Calculated properties

We ran HISS on a (110) slab of La$_2$MgZn (space group #123) (5.3-Å-thick slab) (remark: doubtful: it includes the strain energy of another functional's geometry) and found that its surface formation energy is 0.86 J/m^2.
When a (101) slab of CaRhSi (space group #129) (14.0-Å-thick slab) is calculated with LDA (remark: doubtful: it includes the strain energy of another functional's geometry), the surface formation energy is 1.40 J/m^2.
We ran mBEEF on a (010) slab of AlAs$_2$Ga$_2$N (space group #8) (5.6-Å-thick slab) (remark: doubtful: it includes the strain energy of another functional's geometry) and found that its surface formation energy is 0.71 J/m^2.
When a (10$\bar{1}$0) slab of SSb$_2$Y$_3$ (space group #164) (14.4-Å-thick slab) is calculated with optB88-vdW (remark: doubtful: it includes the strain energy of another functional's geometry), the surface formation energy is 1.50 J/m^2.
When a (11$\bar{2}$0) slab of Ge$_4$S$_4$SnTe (space group #160) (7.8-Å-thick slab) is calculated with PBEsol, the surface formation energy is 0.25 J/m^2.
When a (010) slab of BNi$_2$ (space group #62) (9.6-Å-thick slab) is calculated with PET-OMat-S (machine-learned potential), the surface formation energy is 2.33 J/m^2.
When the (0001) surface of Pt2In3 (space group P-3m1) (16.6 Å film) is calculated with LDA (remark: doubtful: it includes the strain energy of another functional's geometry), the surface formation energy is 1.23 J/m^2.
We ran HSE06 on the (100) surface of Rh3BSn (space group I4/mcm) (11.4 Å film) (remark: doubtful: it includes the strain energy of another functional's geometry) and found that its surface formation energy is 1.67 J/m^2.
When a (11$\bar{2}$0) slab of F$_6$GaInMn (space group #149) (8.1-Å-thick slab) is calculated with HSE06, the surface formation energy is 0.32 J/m^2.
We ran r2SCAN+SOC on a (110) slab of AgMgY$_2$ (space group #123) (5.2-Å-thick slab) (remark: doubtful: it includes the strain energy of another functional's geometry) and found that its surface formation energy is 1.06 J/m^2.
We ran PBEsol on the (11-20) surface of Sc4InGeC2 (space group P-6m2) (4.9 Å film) and found that its surface formation energy is 1.61 J/m^2.
We ran MACE-MPA-0 (machine-learned potential) on the (11-20) surface of Ba2Pt6AlP (space group R-3m) (13.1 Å film) and found that its surface formation energy is 0.96 J/m^2.
We ran PBEsol on the (10-10) surface of AuCu5 (space group P-62m) (3.9 Å film) and found that its surface formation energy is 1.72 J/m^2.
We ran r2SCAN+rVV10+SOC on the (100) surface of MgHg2S3 (space group Cmc21) (12.3 Å film) (remark: doubtful: it includes the strain energy of another functional's geometry) and found that its surface formation energy is 0.34 J/m^2.
We ran PET-OMAD-S (machine-learned potential) on a (100) slab of AuPd$_2$Y$_2$ (space group #127) (14.8-Å-thick slab) and found that its surface formation energy is 1.15 J/m^2.
We ran r2SCAN+SOC on the (010) surface of Ca2PtAu (space group P21/m) (6.6 Å film) (remark: doubtful: it includes the strain energy of another functional's geometry) and found that its surface formation energy is 0.95 J/m^2.
We ran r2SCAN+SOC on a (100) slab of RuSc$_2$Zn$_4$ (space group #129) (10.0-Å-thick slab) (remark: doubtful: it includes the strain energy of another functional's geometry) and found that its surface formation energy is 1.59 J/m^2.
When the (010) surface of K2CdO2 (space group Pbcn) (12.3 Å film) is calculated with r2SCAN, the surface formation energy is 0.64 J/m^2.
When a (100) slab of Co$_2$Ge$_2$Tm (space group #139) (3.9-Å-thick slab) is calculated with LDA+U (remark: doubtful: it includes the strain energy of another functional's geometry), the surface formation energy is 1.74 J/m^2.
We ran PBEsol on the (110) surface of Co5Si (space group P4/mmm) (5.4 Å film) and found that its surface formation energy is 2.50 J/m^2.
When a (110) slab of AsBaPt$_2$ (space group #122) (7.3-Å-thick slab) is calculated with rev-vdW-DF2 (remark: doubtful: it includes the strain energy of another functional's geometry), the surface formation energy is 0.91 J/m^2.
When a (100) slab of InKTe$_2$ (space group #140) (17.1-Å-thick slab) is calculated with HSE06, the surface formation energy is 0.15 J/m^2.
We ran HSEsol on the (11-20) surface of CuZnTe2 (space group P3m1) (6.2 Å film) (remark: doubtful: it includes the strain energy of another functional's geometry) and found that its surface formation energy is 0.41 J/m^2.
We ran SG4 on a (001) slab of O$_2$Ta (space group #14) (10.1-Å-thick slab) (remark: doubtful: it includes the strain energy of another functional's geometry) and found that its surface formation energy is 0.95 J/m^2.
When a (110) slab of GeMgN$_2$ (space group #122) (10.0-Å-thick slab) is calculated with HSE06, the surface formation energy is 1.91 J/m^2.
We ran LDA on a (110) slab of HfP$_2$Sc (space group #141) (5.5-Å-thick slab) (remark: doubtful: it includes the strain energy of another functional's geometry) and found that its surface formation energy is 2.04 J/m^2.
When a (001) slab of AsPRh (space group #14) (5.5-Å-thick slab) is calculated with LDA (remark: doubtful: it includes the strain energy of another functional's geometry), the surface formation energy is 1.46 J/m^2.
When the (010) surface of Ba2SrAl2As4 (space group C2/m) (8.3 Å film) is calculated with HSE06, the surface formation energy is 0.82 J/m^2.
When the (100) surface of GaMoO4F (space group P4/nmm) (13.6 Å film) is calculated with PBEsol, the surface formation energy is 0.41 J/m^2.
We ran rev-vdW-DF2 on the (100) surface of WRhPtNi (space group I-4m2) (3.8 Å film) (remark: doubtful: it includes the strain energy of another functional's geometry) and found that its surface formation energy is 2.83 J/m^2.
When a (110) slab of As$_3$GaIn$_2$ (space group #20) (5.7-Å-thick slab) is calculated with r2SCAN (remark: doubtful: it includes the strain energy of another functional's geometry), the surface formation energy is 0.75 J/m^2.
We ran r2SCAN+D3(BJ) on a (10$\bar{1}$0) slab of Al$_3$Hf$_3$IrSi$_2$ (space group #189) (22.7-Å-thick slab) and found that its surface formation energy is 1.93 J/m^2.